First-principles data

At the transition-state theory on rev-vdW-DF2//r2SCAN+rVV10 level, the reaction Ru(tmm)(CO)3 → Ru(tmm)(CO)2* + CO* (Ru(tmm)(CO)3 = tricarbonyl(trimethylenemethane)ruthenium) at a full inhibitor layer of (dimethylamino)dimethyl(octyl)silane (bound by SiMe2(nOct)(NMe2) → SiC12H28N* + ½ H2; 1.9 per nm²), less one molecule per cell, on bare (0001) face of ruthenium (10 Pa gas pressure, 1.57 nm² cell) (remark: not checked against measurements; from a constrained structure, not a true saddle; the rate leaves out the wait in a deeper state, so may be far too fast; the reference layer relaxed to a lower form; the top may be a constrained point on the way into the layer; with estimated vibrations) shows a log10 of the first-order rate constant for reaction of the adsorbed species, in s⁻¹, at 250 °C of 11.7, a common logarithm of the rate coefficient for the reverse process (per second) at 250 °C of -13.9 and a log10 of the reactive sticking coefficient at 250 °C of -3.5.

According to transition-state theory on rev-vdW-DF2//r2SCAN+rVV10, the reaction O-[C6H11]* + Hf(NMe2)4 → O-Hf(NMe2)3* + [C6H11]NMe2 (Hf(NMe2)4 = tetrakis(dimethylamido)hafnium) at a full inhibitor layer of 3-hexyne (bound by hexyne + H* → C6H11*; 3.1 per nm²), less one molecule per cell, on TiN(111) terminated by a full O overlayer where the next N plane would sit, with one H per three O (10 Pa gas pressure, 1.62 nm² cell) (remark: not checked against measurements; a surface atom is drawn up, over an unknown barrier; from a constrained structure, not a true saddle; other bonds change too; with estimated vibrations) has a log10 of the first-order rate constant for reaction of the adsorbed species, in s⁻¹, at 250 °C of -24.7.

At the transition-state theory on HSE06-D3(BJ)//r2SCAN+rVV10 level, the reaction O-[C3H9Si]* + Mn(iPr-amd)2 → O-Mn(iPr-amd)* + [C3H9Si]iPr-amd (Mn(iPr-amd)2 = bis(N,N'-diisopropylacetamidinato)manganese) at a full inhibitor layer of (dimethylamino)trimethylsilane (bound by SiMe3(NMe2) + H* → SiC3H9* + C2H7N; 2.8 per nm²) on amorphous SiO2 surface bearing 4.1 OH groups per nm² (10 Pa gas pressure, 1.45 nm² cell) (remark: not checked against measurements; a higher saddle may lie on the way; an unconfirmed saddle; one patch of a glass that a learned potential made; the slab has a lower form; with estimated vibrations) shows a log10 of the first-order rate constant for reaction of the adsorbed species, in s⁻¹, at 250 °C of -26.5.

According to transition-state theory on optB88-vdW//r2SCAN+rVV10, the reaction Ru(EtCp)2 → Ru(EtCp)* + EtCp* (Ru(EtCp)2 = bis(ethylcyclopentadienyl)ruthenium) on hydroxylated monoclinic HfO2(-111), with 2.3 terminal OH and 2.3 bridging OH per nm² (1.31 nm² cell, gas at 10 Pa) (remark: r2SCAN+rVV10 missed its lab check on sticking probabilities; with estimated vibrations) has a log10 of the first-order rate constant for reaction of the adsorbed species, in s⁻¹, at 250 °C of -11.0.